formula  space group  method  result
Se₃TlYZn  #63  r2SCAN+rVV10  field gradient Vzz (Tl) 2.71 ×10²¹ V/m²; field gradient's asymmetry (Tl) 0.67; field gradient Vzz (Y) 3.13 ×10²¹ V/m²; field gradient's asymmetry (Y) 0.09; field gradient Vzz (Zn) -3.47 ×10²¹ V/m²; field gradient's asymmetry (Zn) 0.27
Br₆CsTl₂U  #14  r2SCAN+U  field gradient Vzz (Cs) -6.26 ×10²¹ V/m²; field gradient's asymmetry (Cs) 0.42; quadrupole coupling size (Cs) 0.519 MHz; highest NQR line (Cs) 0.109 MHz; field gradient Vzz (Tl) 3.61 ×10²¹ V/m²; field gradient's asymmetry (Tl) 0.29
Ni₂ThZn  #166  r2SCAN  field gradient Vzz (Th) -7.69 ×10²¹ V/m²; field gradient's asymmetry (Th) 0.00; quadrupole coupling size (Th) 579 MHz; highest NQR line (Th) 174 MHz; field gradient Vzz (Ni) 4.80 ×10²¹ V/m²; field gradient's asymmetry (Ni) 0.00
La8CoAu2  C2/m  r2SCAN  field gradient Vzz (Co) -6.03 ×10²¹ V/m²; field gradient's asymmetry (Co) 0.57; quadrupole coupling size (Co) 61.2 MHz; highest NQR line (Co) 12.7 MHz
Cu₄Si₄Tb₃  #71  r2SCAN  field gradient Vzz (Cu) -2.04 ×10²¹ V/m²; field gradient's asymmetry (Cu) 0.64; quadrupole coupling size (Cu) 10.8 MHz; highest NQR line (Cu) 5.78 MHz
Nb₂RhZn  #123  r2SCAN  field gradient Vzz (Zn) -1.88 ×10²¹ V/m²; field gradient's asymmetry (Zn) 0.00; quadrupole coupling size (Zn) 5.53 MHz; highest NQR line (Zn) 1.66 MHz
BaPbGeS4  P21/m  r2SCAN+rVV10  field gradient Vzz (Ge) 2.08 ×10²¹ V/m²; field gradient's asymmetry (Ge) 0.30; quadrupole coupling size (Ge) 9.84 MHz; highest NQR line (Ge) 1.63 MHz
GaIr₂Ni₅  #69  r2SCAN  field gradient Vzz (Ga) -3.14 ×10²¹ V/m²; field gradient's asymmetry (Ga) 0.72; quadrupole coupling size (Ga) 13.0 MHz; highest NQR line (Ga) 7.03 MHz
CsAgCl2  P4/nmm  r2SCAN+rVV10  field gradient Vzz (Cs) -0.59 ×10²¹ V/m²; field gradient's asymmetry (Cs) 0.00; quadrupole coupling size (Cs) 0.049 MHz; highest NQR line (Cs) 0.011 MHz; field gradient Vzz (Ag) -2.55 ×10²¹ V/m²; field gradient's asymmetry (Ag) 0.00
CaCu₂Si₂Y  #164  r2SCAN  field gradient Vzz (Cu) 5.17 ×10²¹ V/m²; field gradient's asymmetry (Cu) 0.00; quadrupole coupling size (Cu) 27.5 MHz; highest NQR line (Cu) 13.8 MHz; field gradient Vzz (Si) -0.49 ×10²¹ V/m²; field gradient's asymmetry (Si) 0.00
Ti6FeIn2  Amm2  r2SCAN  field gradient Vzz (Fe) 7.96 ×10²¹ V/m²; field gradient's asymmetry (Fe) 0.01; field gradient Vzz (In) 16.2 ×10²¹ V/m²; field gradient's asymmetry (In) 0.16; quadrupole coupling size (In) 303 MHz; highest NQR line (In) 50.4 MHz
Br₇GaS  #7  r2SCAN+rVV10  field gradient Vzz (Ga) -1.62 ×10²¹ V/m²; field gradient's asymmetry (Ga) 0.36; quadrupole coupling size (Ga) 6.70 MHz; highest NQR line (Ga) 3.42 MHz; field gradient Vzz (S) -13.6 ×10²¹ V/m²; field gradient's asymmetry (S) 0.23